When Ni substituting for Pd in Nb6VPd (I4/mmm) (1 in 4) is calculated with N12, the density of states within about 0.4 eV of the Fermi level is 1.108 states/eV per atom. We ran SG4 on the (10-10) surface of In4PAs3 (R-3m) (5.7 Å film) (remark: doubtful: it includes the strain energy of another functional's geometry) and found that its surface energy is 0.5 J/m². When a (001) film of TlCO2H (~9 Å thick, outermost O replaced by Se) is calculated with HISS, the ionization potential is 6.5 eV. We ran HISS on the Nb9Ta(101) surface (P4/mmm) (t_film = 12.8 Å) and found that its work function is 3.6 eV. We ran HSE06 on Ca substituting for In in corundum-type In2O3 (R-3c) (1 in 16) and found that its calculated widest gap near the Fermi level is 2.564 eV, its calculated gap between filled and empty levels is 0.000 eV, its net spin moment of the cell is 1 μB and its largest spin moment on one atom is 0.112 μB. Experiment gives undoped In2O3 (corundum (α), R-3c) an optical gap of 3.7 eV. When NiYGeSi (Cmcm) is calculated with PET-OMat-S (machine-learned potential), the shear modulus (Hill average) is 53.73 GPa, the Young's modulus (Hill average) is 138.2 GPa, the Poisson's ratio (Hill average) is 0.286, the longitudinal speed of sound in a polycrystal is 5.439 km/s, the transverse speed of sound in a polycrystal is 2.976 km/s and the elastic Debye temperature is 384.3 K. When Nb6TeSe (Pm-3) is calculated with mBEEF, the volume is 17 Å³ per atom. We ran HSE06 on the (10-10) surface of Ta2C (P-31m) (17.1 Å film) and found that its calculated band gap is 0.0 eV. Measurements on bulk Ta2C (hexagonal) find a band gap of 0 eV (metallic, no gap). We ran PBEsol on RbO2F2 (C2/m) and found that its lattice constant a is 6.685 Å, its lattice constant b is 4.401 Å, its lattice constant c is 6.940 Å, its density is 2.529 g/cm³, its mean distance to the nearest neighbour is 1.810 Å and its β of the conventional cell is 90.02 °. We ran r2SCAN+SOC on La substituting for Hf (next to 3 S and 3 Se) in Hf4S4SeTe3 (P3m1) (1 in 12) (remark: doubtful: it includes the strain energy of another functional's geometry) and found that its substitution energy is -0.3 eV. We ran PBEsol on Os4Sb4Te3S (P1) and found that its volume is 21 Å³ per atom. When Bi substituting for Te in Mo2SSe2Te (P3m1) (1 in 4) is calculated with r2SCAN+rVV10 (remark: doubtful: the moment doesn't fit the electron count, so bands are partly filled on this k-mesh), the net spin moment of the cell is 0.750 μB and the largest spin moment on one atom is 0.137 μB. We ran HSE06 on Ga2CuAu4Sr (R-3m) (remark: doubtful: it includes the strain energy of another functional's geometry) and found that its energy of formation is -0.3 eV per atom. We ran PBEsol on the (101) surface of Mg4GaSn (P4/mmm) (3.8 Å film) and found that its calculated band gap is 0.0 eV. We ran HSE06 on neutral antisite Ga on the La sublattice (Ga_La) in Ga2Sc2La (I4/mmm) (25-atom supercell) and found that its density of states within about 0.4 eV of the Fermi level is 0.708 states/eV per atom. We ran HSE06 on substitutional Sc on the Sr site (Sc_Sr) in SrO2 (Cmcm) (1/16 substitution) and found that its calculated gap between filled and empty levels is 2.518 eV, its net spin moment of the cell is 1 μB and its largest spin moment on one atom is 0.789 μB. When a neutral H interstitial in SnGe14Si (R3m) (48-atom cell) is calculated with r2SCAN+rVV10 (remark: doubtful), the net spin moment of the cell is 0.492 μB and the largest spin moment on one atom is 0.021 μB. We ran PBEsol on a neutral Hf-on-V antisite in HfZrV4 (F-43m) (24-atom cell) and found that its density of states within about 0.4 eV of the Fermi level is 1.707 states/eV per atom. When substitutional Cu on the Au site (Cu_Au) in GaAu2Ba5 (Fmmm) (1/8 substitution) is calculated with PET-OMat-S (machine-learned potential), the substitution energy is 1.5 eV. When the Zn3CdS3Se(010) surface (Cm) (t_film = 9.8 Å) is calculated with N12-SX, the electron affinity is 3.2 eV. When Pt3Pd5Ru (Imm2) is calculated with PBEsol (remark: doubtful), the net moment is 0.3 μB per atom. When a sheet of GeGaSbSe (P3m1) (thickness 1 layer) is calculated with r2SCAN+D3(BJ), the mean electron mass is 0.18 electron masses. We ran PBEsol on Co substituting for Fe (next to 4 Fe and 4 Ge) in Fe3Ge (Fm-3m) (1 in 24) and found that its density of states within about 0.4 eV of the Fermi level is 0.845 states/eV per atom, its spin polarisation near the Fermi level is 1.98 %, its net spin moment of the cell is 40.21 μB and its largest spin moment on one atom is 2.597 μB. When the VZr4CN4(110) surface (I4mm) (t_film = 6.8 Å) is calculated with r²SCAN, the mean distance to the nearest neighbour is 2.167 Å, the distance between the film's outermost nuclei is 4.683 Å and the shortest distance between two atoms is 1.924 Å.